Cu4P4As7N in P1 by PET-MAD-S 1.6 (machine-learned potential) -> bulk modulus 80 GPa
Ga2V2O7 in C2/m, (110) surface, 9.7 Å film by GGA-PBEsol -> surface energy 0.81 J/m²